Simulation summary

compound  symmetry  system  method  remark  result
amorphous ternary oxide containing indium and gallium in a mole ratio of 3 to 1  -  In atom (bonded to 6 O; 3.59 Å from the defect) at an O vacancy with one H 2.3 Å away (charge -1; as H on metal; the missing O was bonded to 4 In; the metals nearest to the vacant site are Ga at 1.6 Å, In at 2.2 Å, In at 2.3 Å, In at 2.6 Å and In at 3.7 Å)  DFT (r2SCAN)  not checked against measurements; a learned potential made the glass; it may ionize in a larger cell; metals trap two of the electrons, and in HSE06 such forms are almost never as stable as charge +1; without the cell's charged background, about 0.2 eV higher per unit of positive charge; with the core hole its sign may differ  ΔEB(In 1s, initial state) with respect to the pristine-film In average 0.33 eV; initial-state In 1s core-level shift (CLS) from the same atom's binding energy in the pristine structure 0.13 eV
amorphous ternary oxide containing gallium and zinc in a mole ratio of 1 to 2  -  Zn atom (neighbours O at 1.93, 1.96 and 2.07 Å; nearest metal Zn at 3.00 Å; 1.74 Å from the defect) at an O vacancy with one H 2.9 Å away (charge 0; as H on metal; the missing O was bonded to 1 Ga and 3 Zn; the metals nearest to the vacant site are Zn at 1.7 Å, Zn at 1.9 Å, Ga at 3.4 Å, Zn at 3.4 Å and Ga at 3.6 Å)  DFT (r2SCAN)  not checked against measurements; a learned potential made the glass; the isotropic part lacks core polarization; this form is never the stable one in HSE06  Fermi contact term a_iso for ⁶⁷Zn 296 MHz; principal ⁶⁷Zn hyperfine coupling constant of smallest magnitude 287 MHz; principal ⁶⁷Zn hyperfine coupling constant of intermediate magnitude 291 MHz; principal ⁶⁷Zn HFCC (largest in magnitude) 312 MHz
GaAs (gallium arsenide)  F-43m  Sb_As substitutional defect at a 90° Shockley partial with As core, Burgers vector 1/6⟨112⟩, line along ⟨110⟩, glide plane (111), core structure: glide set, with the double-period reconstruction, one defect per 16.0 Å of line  DFT (r2SCAN)  this method missed its lab check in Si  Eb to the dislocation (Eb > 0 attractive), EF − E_VBM = 0.2 eV 0.35 eV; Eb to the dislocation (Eb > 0 attractive), EF − E_VBM = 0.82 eV 0.72 eV
amorphous ternary oxide containing indium and gallium in a mole ratio of 1 to 5  -  O atom (bonded to 3 Ga at 1.86 to 1.89 Å), sample 3, generated by quenching, no defect introduced  DFT (r2SCAN)  such values missed their lab check; a learned potential made the glass  C_Q(¹⁷O) 5.38 MHz; electric-field-gradient (EFG) asymmetry η 0.37
clean (-111) face of HfO2 in the monoclinic phase  -  O atom (bonded to O and 2 Hf of the surface) of adsorbed atomic O, adsorbate coverage of 0.76 per nm²  HSE06 ΔSCF on r2SCAN+rVV10 geometries  its lab check passed, but had no case like this; less sure, as electrons probably drifted into a level that the hole pulls down  O 1s BE (vs. E_vac of the adsorbate-free surface, one-point calibration to experiment) 537.96 eV; ΔEB(O 1s) relative to the substrate line 2.48 eV
free-standing TiO2 in the rutile structure (P42/mnm, (110) slab, thickness = 6 cation layers)  -  unpassivated slab, 2×1 in-plane supercell, 1 La in place of Ti and 1 H interstitial per 38 Å², dopants in the second cation plane  one-shot HSE06 on r2SCAN+rVV10 orbitals and geometries  not checked against measurements; one-shot gaps come out too wide in this compound; the k-mesh can miss a band edge  electron affinity (EA) at the face closest to the dopants 4.82 eV; EA (far face) 4.34 eV; calculated band gap Eg (counting any surface states) 3.91 eV
bixbyite indium oxide  -  W–Zn complex (W_{In}–Zn_{In}), lowest formation energy configuration for each q  hybrid DFT (HSE06)  not checked against measurements  E_f(strained) − E_f(unstrained) for q = +2 at EF = E_VBM, hydrostatic ΔV/V0 = -1.5% -63 meV; E_f(strained) − E_f(unstrained) for q = +2 at EF = E_VBM, hydrostatic ΔV/V0 = +1.5% 50 meV; formation energy relative to the unstrained crystal at -2% biaxial strain in the (001) plane, most stable orientation, defect charge +2, Fermi energy at the valence band edge -83 meV; formation energy relative to the unstrained crystal at +2% biaxial strain in the (001) plane, most stable orientation, defect charge +2, Fermi energy at the valence band edge 36 meV; change in defect formation energy at -1% strain under uniaxial stress along [110] for charge state +2, most favorable orientation, Fermi level at the VBM -23 meV; change in defect formation energy at +1% strain under uniaxial stress along [110] for charge state +2, most favorable orientation, Fermi level at the VBM -13 meV
initially bare Cu(100), after adsorbing 1.0 F per nm²  -  reaction 1/2 F2(g) → F(surface), 1.01 nm² cell  rev-vdW-DF2//r2SCAN+rVV10  r2SCAN+rVV10 missed its lab check  integral reaction energy at this coverage, averaged from zero coverage -2.97 eV